Computed values

Crystal & Symmetry & Method & Result \\
\hline
Y2TiZnAs2O2 & P-4m2 & r2SCAN & quadrupole coupling size (As) 94.3 MHz; highest NQR line (As) 50.9 MHz \\
Ba3Ni4Ga4 & I-43m & r2SCAN & quadrupole coupling size (Ni) 3.86 MHz; highest NQR line (Ni) 1.93 MHz; field gradient Vzz (Ga) -10.6 ×10²¹ V/m²; field gradient's asymmetry (Ga) 0.00; quadrupole coupling size (Ga) 43.8 MHz; highest NQR line (Ga) 21.9 MHz \\
KPbAsCl6 & P312 & r2SCAN+rVV10 & quadrupole coupling size (Cl) 23.3 MHz; highest NQR line (Cl) 12.4 MHz \\
Zr2MoPd & P4/mmm & r2SCAN & quadrupole coupling size (Mo) 4.56 MHz; highest NQR line (Mo) 1.37 MHz; field gradient Vzz (Pd) -9.31 ×10²¹ V/m²; field gradient's asymmetry (Pd) 0.00; quadrupole coupling size (Pd) 149 MHz; highest NQR line (Pd) 44.6 MHz \\
YMgInGa & Pmmm & r2SCAN & quadrupole coupling size (Ga) 32.0 MHz; highest NQR line (Ga) 17.5 MHz \\
heazlewoodite (nickel subsulfide) & - & r2SCAN & quadrupole coupling size (S) 1.67 MHz; highest NQR line (S) 0.833 MHz \\
HfCo2Ga5 & I4/mmm & r2SCAN & quadrupole coupling size (Co) 17.2 MHz; highest NQR line (Co) 3.68 MHz \\
Na2CeCoF8 & P2/m & r2SCAN+U & quadrupole coupling size (Co) 47.5 MHz; highest NQR line (Co) 9.57 MHz \\
BaCaPdAg & R3m & r2SCAN & quadrupole coupling size (Ca) 4.65 MHz; highest NQR line (Ca) 0.997 MHz; field gradient Vzz (Pd) 0.88 ×10²¹ V/m²; field gradient's asymmetry (Pd) 0.00; quadrupole coupling size (Pd) 14.0 MHz; highest NQR line (Pd) 4.20 MHz \\
Lu2TiO5 & Cmcm & r2SCAN & quadrupole coupling size (Ti) 34.9 MHz; highest NQR line (Ti) 7.36 MHz \\
K3Tl4InI8 & R-3m & r2SCAN+rVV10 & quadrupole coupling size (In) 1.25 MHz; highest NQR line (In) 0.208 MHz \\
CsK(H6TeO6)(SO4) & P2_1/c & r2SCAN & quadrupole coupling size (K) 2.29 MHz; highest NQR line (K) 1.19 MHz; field gradient Vzz (Te) -2.44 ×10²¹ V/m²; field gradient's asymmetry (Te) 0.84; field gradient Vzz (S) 0.59 ×10²¹ V/m²; field gradient's asymmetry (S) 0.92 \\
yttrium carbodiimide & R-3c & r2SCAN & quadrupole coupling size (N) 0.752 MHz; highest NQR line (N) 0.651 MHz \\
Sc2NbGe2 & P4/mbm & r2SCAN & quadrupole coupling size (Nb) 58.6 MHz; highest NQR line (Nb) 9.77 MHz; field gradient Vzz (Ge) 7.31 ×10²¹ V/m²; field gradient's asymmetry (Ge) 0.91; quadrupole coupling size (Ge) 34.6 MHz; highest NQR line (Ge) 5.36 MHz \\
HfZr14Ta & Amm2 & r2SCAN & quadrupole coupling size (Ta) 497 MHz; highest NQR line (Ta) 95.8 MHz \\
LaCuSnSe2S & Cmcm & r2SCAN & quadrupole coupling size (Cu) 5.63 MHz; highest NQR line (Cu) 3.04 MHz; field gradient Vzz (Sn) -4.08 ×10²¹ V/m²; field gradient's asymmetry (Sn) 0.64; field gradient Vzz (Se) 3.22 ×10²¹ V/m²; field gradient's asymmetry (Se) 0.51 \\